We ran HSE03 on Cd3TeSe2 in C2 (remark: doubtful) and found that its calculated band gap is 0.76 eV.

When K2HfTaO6 in Fm-3m is calculated with HSE03, the density of states within about 0.4 eV of the Fermi level is 0.426 states/eV per atom.

When CoNiCu2 in P3m1 is calculated with PBEsol, the longitudinal speed of sound in a polycrystal is 5.636 km/s, the transverse speed of sound in a polycrystal is 2.874 km/s and the elastic Debye temperature is 433.1 K.

We ran SevenNet-0 (machine-learned potential) on NiHfAs2 in Pnma and found that its shear modulus (Hill average) is 29.97 GPa, its Young's modulus (Hill average) is 82.89 GPa, its Poisson's ratio (Hill average) is 0.383, its longitudinal speed of sound in a polycrystal is 4.054 km/s, its transverse speed of sound in a polycrystal is 1.766 km/s and its elastic Debye temperature is 232.2 K.

We ran AM05 on V8CdIr7 in C2/m (well-separated dopants) and found that its density of states within about 0.4 eV of the Fermi level is 0.949 states/eV per atom.

When Cl_{Te} in MgHgTe2 in I-42d (sublattice concentration 1/20) is calculated with vdW-DF3-opt1 (remark: doubtful: it includes the strain energy of another functional's geometry), the substitution energy is -0.78 eV.

We ran HSE06 on a Ta4AlGe(100) slab in I422 (12.5 Å thick layer) and found that its density of states within about 0.2 eV of the Fermi level is 0.473 states/eV per atom.

When a ScSbO4(001) slab in P21/c (10.5 Å thick layer) is calculated with HISS, the electron affinity is 3.84 eV.

We ran r2SCAN on Sc_{Y} (next to 2 Cu, 3 S and 1 Se) in Y4CuSeS2 in P2/m (sublattice concentration 1/16) and found that its lattice constant a is 6.923 Å, its lattice constant b is 3.895 Å, its lattice constant c is 6.940 Å, its mean distance from the doped site to its 6 nearest neighbours is 2.729 Å and its change in volume per atom is -1.031 %.

When a MgSc2Pd3(110) slab in P4/mmm (9.3 Å thick layer) is calculated with PBEsol, the work function is 3.83 eV.

We ran r2SCAN on Pd2Cu4Ag in Cm and found that its volume is 13.4 Å³/atom.

We ran HSE06 on Ru2Co3 in C2/m and found that its net moment is 1.69 μB/atom.

We ran PBEsol on a free-standing 2D crystal of In3Se4 and found that its work function is 5.09 eV.

We ran evGW0@PBEsol on a sheet of Bi2S2Te in R3m (2 layers) and found that its calculated smallest direct gap is 0.959 eV.

We ran r²SCAN+SOC on V_{N}^{×} in Ti4SbN2S in P-6m2 (supercell of 32 atoms) and found that its density of states within about 0.4 eV of the Fermi level is 0.561 states/eV per atom.

We ran r2SCAN on Sc2Pt3IrGe4 in C222 and found that its density of states within about 0.4 eV of the Fermi level is 0.417 states/eV per atom.

When the (0001) surface of TaCo3 in P63/mmc (4.1 Å film) is calculated with HSE03 (remark: doubtful: it includes the strain energy of another functional's geometry), the surface energy is 1.57 J/m2.

We ran r2SCAN on V_{Ge}^{×} in LiLuPdGe in F-43m (supercell of 32 atoms) and found that its calculated gap between filled and empty levels is 0.000 eV.

When the (10-10) surface of Ru3Ir2Co in P-3m1 (4.6 Å film) is calculated with r²SCAN+rVV10, the density of states within about 0.2 eV of the Fermi level is 1.226 states/eV per atom, the spin polarisation near the Fermi level is -6.86 % and the largest spin moment on one atom is 2.043 μB.

We ran LDA on a TiVMoCo(110) slab in P4mm (4.3 Å thick layer) and found that its work function is 4.69 eV.

We ran r2SCAN on Cd6Zn6S9Te2Se in P31m and found that its energy of formation is -0.78 eV/atom.

When K4Re2OCl10 in Fmmm is calculated with r2SCAN (remark: not the ground state; doubtful: differences from other cells or methods may come from unequal k-meshes, smearings or other settings), the largest spin moment on one atom is 0.480 μB.

We ran optPBE-vdW on V2RuIrRh8 in C2/m and found that its density of states within about 0.4 eV of the Fermi level is 0.999 states/eV per atom.

When H_{i}^{×} in Y3Pt12Ga in P4/mmm (supercell of 32 atoms) is calculated with r2SCAN, the density of states within about 0.4 eV of the Fermi level is 0.545 states/eV per atom.